formula  space group  case  theory  remark  result
α-cristobalite SiO2(101) slab bearing 4.9 single silanols (≡Si-OH) per square nanometer of surface  -  band of the rock of CH3 bonded to C (the higher in wavenumber of 2 such; one mode per cell) at the reacting site after the step O-H* + Hf(MeCp)2Me(OMe) → O-Hf(MeCp)Me(OMe)* + MeCpH, cell area 1.6 nm²  PBEsol  such values missed their lab check in r2SCAN+rVV10; the product may have lower forms  harmonic wavenumber 999 cm⁻¹
β-Si3N4(0001) with 6.0 NH2 and 6.0 NH per nm²  -  band of the symmetric N-H stretch of hydrogen-bonded NH2 bonded to Si (one mode per cell) at the reacting site after the step N-H* + RuCp2 → N-Ru(C5H5)* + CpH, 1.5 nm² cell  r²SCAN+rVV10  such values missed their lab check in r2SCAN+rVV10; the product may have lower forms  harmonic wavenumber 3450 cm⁻¹; harmonic vibrational frequency upon H-to-D isotopic substitution 2496 cm⁻¹
amorphous InGaZnO4 surface carrying 6.9 × 10¹⁴ OH/cm²  -  band of the Al-C stretch of CH3 bonded to Al (mixed with the skeletal bend at Al bonded to C and three O; rock of CH3 bonded to Al; one mode per cell) at the reacting site before the step O-AlMe(OiPr)* + H2O → O-Al(OH)(OiPr)* + CH4 (earlier: AlMe2(OiPr) monomer binds at O-H and loses Me as CH4), cell area 1.2 nm²  r²SCAN+rVV10  such values missed their lab check in r2SCAN+rVV10; one small patch, and a learned potential made the glass  harmonic wavenumber 687 cm⁻¹; harmonic vibrational frequency upon H-to-D isotopic substitution 644 cm⁻¹
bare (0001)-oriented Ru  -  band of the skeletal bend at CH bonded to two C and N (mixed with the rock of CH3 bonded to C; the 2nd highest in wavenumber of 3 such; one mode per cell) at the reacting site after the step SiH3(NiPr2) → SiH3* + NiPr2*, cell area 1.0 nm²  PBEsol  such values missed their lab check in r2SCAN+rVV10; the product may have lower forms  harmonic wavenumber 353 cm⁻¹
elemental silicon-I  -  complex formed by the Li interstitial and substitutional Pt, charge -1, Cs symmetry, local vibrational mode: the only one, mainly a stretch of Si-Li  PBEsol at r²SCAN's lattice  the ground state's spin is unsure  ω_harm (64-site cell, 1 k-point) 523 cm⁻¹
hydroxylated m-HfO2(-111) (2.3 terminal OH and 2.3 μ-OH per nm²)  -  band of the O-H stretch of hydrogen-bonded OH bonded to two Hf (the lower in wavenumber of 2 such; one mode per cell) at the reacting site after the step O-H* + Si(nPr)Cl3 → O-Si(nPr)Cl2* + HCl, cell area 1.3 nm²  r²SCAN+rVV10  such values missed their lab check in r2SCAN+rVV10; the product may have lower forms  harmonic wavenumber 3266 cm⁻¹; harmonic vibrational frequency upon H-to-D isotopic substitution 2381 cm⁻¹
wurtzite gallium mononitride  P63mc, No. 186  complex formed by a Be-for-Ga substitution and a B-for-Ga substitution, charge 0, Cs symmetry, local vibrational mode: the highest of 11, shared by the defect's Be and B  RPBE at r²SCAN's lattice  -  harmonic wavenumber 809 cm⁻¹